DFT results

Cs$_{2}$Rb$_{2}$MgCd$_{3}$P$_{4}$ in Fmm2
functional: PBEsol
atomic volume: 28 A^3/atom

Ag$_{2}$HgGeSe$_{2}$Te$_{2}$ in Fmm2, uniaxially strained by -1.5% along [100]
functional: HSE06
atomic volume: 29 A^3/atom

RbSrMg$_{4}$ in F$\bar{4}$3m
functional: r²SCAN
atomic volume: 34 A^3/atom

TlSe-type InGaTe$_{2}$
functional: HSE06
atomic volume: 31 A^3/atom

Ge2SnTe2S2 in Cm
functional: PET-OMAD-S (machine-learned potential)
atomic volume: 25 A^3/atom

TaNb$_{3}$As$_{2}$P$_{2}$ in Cm, -2.4% (001) biaxial strain
functional: HSE03+SOC
atomic volume: 16 A^3/atom

L11 PtCu
functional: MS2
atomic volume: 13 A^3/atom

CsIrO$_{2}$ in P$\bar{3}$m1
functional: SevenNet-l3i5 (machine-learned potential)
atomic volume: 16 A^3/atom

Mn$_{2}$GaSi in P4/mmm
functional: r²SCAN
remark: doubtful
atomic volume: 12 A^3/atom

CsNaO$_{2}$Cl in Cm
functional: SevenNet-0 (machine-learned potential)
remark: doubtful: it relaxed to a cell whose proportions differ from the given one's by over 8%
atomic volume: 24 A^3/atom

LaRhAl$_{4}$Si$_{2}$ in P4/mmm
functional: r²SCAN
atomic volume: 18 A^3/atom

Sr2ZnAgP2 in P-6m2
functional: r2SCAN-L
atomic volume: 23 A^3/atom

Rb$_{3}$CdH$_{5}$ in I4/mcm, +0.8% (001) biaxial strain
functional: PET-MAD-S 1.6 (machine-learned potential)
atomic volume: 21 A^3/atom

Hg4ZnSe5 in R3m
functional: PET-OMat-S (machine-learned potential)
atomic volume: 29 A^3/atom

K$_{2}$CdSiSe$_{4}$ in I$\bar{4}$2m
functional: r²SCAN
atomic volume: 32 A^3/atom

AgHg$_{2}$BSe$_{2}$S$_{2}$ in Pmn2$_{1}$
functional: SevenNet-l3i5 (machine-learned potential)
atomic volume: 23 A^3/atom